Task: estimate the PBEsol result for the band of the bend of CH bonded to two C and Ru (the 6th highest in wavenumber of 6 such; 2 modes per cell) at the reacting site before the step C5H5* + H* → CpH (earlier: CpH dissociates at a bond to H) on uncovered (0001) face of ruthenium (lateral cell size 1.0 nm²) (remark: such values missed their lab check in r2SCAN+rVV10).
Answer: intensity-weighted band centre (harmonic) 721 cm⁻¹

Task: estimate the HSE06 (partly with r2SCAN force constants) + T-matrix and Boltzmann transport result for Ba on In's site in bixbyite In2O3 (space group Ia-3) (S6-symmetric In site, charge -1, no free-carrier scattering) (remark: the same calculation in r2SCAN missed its lab check on dopants that give free carriers; the defect's scattering is probably a little low; rough, as an atom is too loosely held to be harmonic).
Answer: critical defect concentration for a 10% drop in κ_L at room temperature 3.9e+19 cm^-3 and critical defect concentration for a 50% drop in κ_L at room temperature 7.2e+20 cm^-3

Q: What does PBE0-D3(BJ)//ωB97X-D3(BJ) give for the gas-phase abstraction Ru(C2H5)Cp(CO)2 + O → Ru(CH3CH)Cp(CO)2 + OH (remark: the same calculation in ωB97M-V missed its lab check on transition metals' reaction enthalpies)?
A: The ΔH_rxn at 298 K is -34.5 kJ/mol.

Task: estimate the PBEsol on HSE06 geometries result for the N–Si complex (N_O–Si_Al) in corundum (Al2O3) (charge +1, spin 1/2, about C1 symmetry, nucleus: O with 1 Si at 1.86 Å and 3 Al at 1.89 to 2.01 Å, 2.56 Å from the atom with the most spin).
Answer: a_iso(¹⁷O) -5.43 MHz, anisotropic part b of the ¹⁷O hyperfine interaction (A∥ = a_iso + 2b) -7.37 MHz, e²qQ/h for ¹⁷O 2.45 MHz and integrated spin magnetization in the atom's Voronoi volume 0.043 electrons

Task: estimate the HSE06 ΔSCF on r2SCAN+rVV10 geometries result for an N atom (bonded to 2 C and Hf) of intact adsorbed HfCp(NMe2)3 on bare (0001) β-Si3N4 (at a coverage of 0.67/nm²) (remark: not checked against measurements; the surface is metastable, as it has a lower form; partly dissociated, with a bond stretched by over 18%; at best metastable, as a reacted form is lower).
Answer: nitrogen 1s core-electron binding-energy shift relative to N bonded to 2 C and Hf in gaseous HfCp(NMe2)3, averaged over 3 such atoms 0.38 eV

Q: What does r2SCAN ΔSCF on r2SCAN+rVV10 geometries give for a surface Ga atom (bonded to 5 O, and to Cl of the adsorbate; 1.7 Å below the adsorbate-free surface's top heavy atom) beside reacted HCl (split into Cl (on Ga) and H (on O)) on hydroxylated β-Ga2O3(010) at a terminal OH coverage of 5.8 nm⁻² and a bridging OH coverage of 5.8 nm⁻² (at a coverage of 0.73/nm²) (remark: its lab check passed, but had no case like this; its calibration, in a metal, may not carry over; other products may be lower)?
A: The Ga 2p3/2 core ionization energy (relative to the vacuum level of the surface with no adsorbate, calibrated using one experimental peak) is 1122.49 eV.

Q: What does HSE06 on r2SCAN geometries give for a Ga atom (bonded to 5 O at 1.83 to 2.09 Å) in amorphous In-Ga mixed oxide with a molar In-to-Ga ratio of 2:1 (quenched sample no. 4, free of defects) (remark: such values missed their lab check; a learned potential made the glass)?
A: The ⁷¹Ga quadrupolar coupling constant C_Q is 13.2 MHz.

Task: estimate the r2SCAN result for the H–H complex (H_i–H_i) in wurtzite BeO (space group No. 186) (defect charge 0, point group C3v).
Answer: bond length r(H–H) in the defect center 0.703 angstrom and total spin magnetic moment 0 Bohr magnetons

Q: What does PBEsol give for an ordered alloy formed by replacing 1 out of every 16 Mo atoms with Fe in Mo (space group No. 229) (charge-neutral Mo15Fe cell with Pm-3m symmetry)?
A: The mean a-axis lattice parameter in terms of the host cell is 3.115 angstrom.

Task: estimate the PW6B95-D3(BJ)//ωB97X-D3(BJ) result for the reactant adduct in the vapor-phase protolysis step Nb(CH3)3Cl2 + CH3OH → Nb(CH3O)(CH3)2Cl2 + CH4 (spin multiplicity 1) (remark: not checked against measurements).
Answer: ΔH_298 with respect to the isolated reactants -24.2 kJ/mol

Q: What does harmonic transition-state theory on r2SCAN+rVV10//rev-vdW-DF2 give for the reaction Mo(C6H6)2* → Mo(cyclo[CCHCHCHCHCH])(C6H6)* + H* on Si-terminated tetragonal MoSi2(112) precovered with 4.8 H per nm² (1.65 nm² cell) (remark: the same calculation in rev-vdW-DF2 missed its lab check on clean surfaces' barriers; the surface itself rearranges; any barrier to entering the layer is left out; may be too fast, as any rise to the separated fragments isn't counted)?
A: The common logarithm of the reaction probability per surface collision from the gas phase at 300 °C, layer blocking not included is -4.9.

Task: estimate the PBEsol on rescaled r2SCAN geometries result for Br at an interstitial site (Br_i) in IrSi (space group No. 62) (Br kicks out one Si and occupies its site, Br2 partial pressure of 1 bar, neglecting compound formation) (remark: not checked against measurements; the lowest interstitial has a host atom off its site, which may take a high barrier to reach; the small cell strains the interstitial, raising its energy).
Answer: log₁₀ solubility of Br (Br/host atomic ratio) at 100 °C -80.3, log₁₀ solubility of Br (Br/host atomic ratio) at 400 °C -46.5 and log₁₀ solubility of Br (Br/host atomic ratio) at 800 °C -30.8